Calculated properties

We ran LDA on Sn2YIn (P4/mmm, #123) and found that its frequency of the lowest Γ-point optical mode (negative values denote imaginary frequencies) is 75.73 1/cm.

When AgCs2Cl (P4/mmm, #123) is calculated with r²SCAN, the frequency of the lowest Γ-point optical mode (negative values denote imaginary frequencies) is 40.52 1/cm.

We ran r²SCAN+D3(BJ) on SeO2 (P42/mbc) and found that its frequency of the lowest Γ-point optical mode (negative values denote imaginary frequencies) is 47.66 1/cm.

We ran PET-OMAD-S (machine-learned potential) on In2RuHf3 (P4/mmm, #123) and found that its frequency of the lowest Γ-point optical mode (negative values denote imaginary frequencies) is 53.67 1/cm.

We ran GGA-PBEsol on YPb2SbO6 (C2/m) and found that its frequency of the lowest Γ-point optical mode (negative values denote imaginary frequencies) is -29.56 1/cm, its ⟨ε∞⟩ is 5.897 and its directionally averaged long-wavelength refractive index is 2.428.

We ran MACE-MPA-0 (machine-learned potential) on Zn2Cu2LaB (P4/mmm, #123) and found that its frequency of the lowest Γ-point optical mode (negative values denote imaginary frequencies) is -43.80 1/cm.

When MnRu3Ga2 (P-3m1) (on the lattice of MnNi3Ga2) is calculated with GGA-PBEsol, the frequency of the lowest Γ-point optical mode (negative values denote imaginary frequencies) is 177.5 1/cm.

When Pt2ZrSe6 (P-3m1, #164) (8 GPa) is calculated with r²SCAN+D3(BJ), the frequency of the lowest Γ-point optical mode (negative values denote imaginary frequencies) is 46.69 1/cm.

We ran GGA-PBEsol on IrCdNaH6 (F-43m, #216) (2.5 GPa) and found that its frequency of the lowest Γ-point optical mode (negative values denote imaginary frequencies) is 81.18 1/cm.

When Ga2W (Cmcm, #63) is calculated with HSE06, the frequency of the lowest Γ-point optical mode (negative values denote imaginary frequencies) is 102.2 1/cm.

We ran PET-OMAD-S (machine-learned potential) on Na2KP (Pmmn, #59) (+1.5% equibiaxial strain in (001), other strain components zero) and found that its frequency of the lowest Γ-point optical mode (negative values denote imaginary frequencies) is 51.77 1/cm.

We ran GGA-PBEsol on Ti2Hf2As (P-3m1, #164) and found that its frequency of the lowest Γ-point optical mode (negative values denote imaginary frequencies) is 77.14 1/cm.

We ran GGA-PBEsol on Ga2AlNP2 (I-4m2) (+1.5% uniaxial strain along [001]) and found that its frequency of the lowest Γ-point optical mode (negative values denote imaginary frequencies) is 107.0 1/cm, its lattice thermal conductivity (κxx + κyy + κzz)/3 at 300 K is 23.68 W/m·K, its lattice contribution to the thermal conductivity normal to the c axis at 300 K is 25.94 W/m·K and its lattice thermal conductivity (κxx + κyy + κzz)/3 at 300 K with one isotope per element is 24.14 W/m·K.

When tungsten(VI) chloride (R-3, #148) is calculated with PET-OMAD-S+D3(BJ) (machine-learned potential), the frequency of the lowest Γ-point optical mode (negative values denote imaginary frequencies) is 76.55 1/cm.

We ran r²SCAN on AgYGe2S4 (P2/m, #10) and found that its frequency of the lowest Γ-point optical mode (negative values denote imaginary frequencies) is -81.65 1/cm.

We ran SevenNet-0+D3(BJ) (machine-learned potential) on InAl2As2Sb (Pm) and found that its frequency of the lowest Γ-point optical mode (negative values denote imaginary frequencies) is 30.08 1/cm.

We ran MACE-MPA-0 (machine-learned potential) on AuAg2Y2Ca (I4mm, #107) and found that its frequency of the lowest Γ-point optical mode (negative values denote imaginary frequencies) is 19.86 1/cm.

We ran HISS on magnesium metasilicate post-perovskite (Cmcm, #63) (+3.38% shear deformation between [010] and [100]) and found that its frequency of the lowest Γ-point optical mode (negative values denote imaginary frequencies) is 206.8 1/cm.

We ran HSE06 on MoV4 (R-3m, #166) (4 GPa) (remark: doubtful: the k-mesh, or the interpolation on it, may be too coarse) and found that its frequency of the lowest Γ-point optical mode (negative values denote imaginary frequencies) is 205.4 1/cm.

We ran PET-OMat-S (machine-learned potential) on SnPb3STeSe2 (Pmm2) (-1% uniaxial strain along [100]) and found that its frequency of the lowest Γ-point optical mode (negative values denote imaginary frequencies) is -26.49 1/cm.

When Al3CuRh2 (P3m1, #156) is calculated with PET-MAD-S 1.6 (machine-learned potential), the frequency of the lowest Γ-point optical mode (negative values denote imaginary frequencies) is 71.68 1/cm.

When H2HgNCl (Pmma, #51) (-0.5% uniaxial deformation along [010]) is calculated with HSE06+D3, the frequency of the lowest Γ-point optical mode (negative values denote imaginary frequencies) is 39.29 1/cm.

We ran PET-MAD-S 1.6+D3(BJ) (machine-learned potential) on Zn4PbSe2Te3 (R3m, #160) and found that its frequency of the lowest Γ-point optical mode (negative values denote imaginary frequencies) is -42.58 1/cm.

When BaNi3Li2 (P6/mmm) is calculated with GGA-PBEsol, the frequency of the lowest Γ-point optical mode (negative values denote imaginary frequencies) is 33.08 1/cm, the phonon resistivity ρph perpendicular to c at T = 300 K is 25.29 μΩ·cm, the phonon contribution to the c-axis resistivity at 300 K is 41.75 μΩ·cm, the electron-phonon coupling parameter is 0.259 and the mean free path le of conduction electrons at 300 K is 7.588 nm.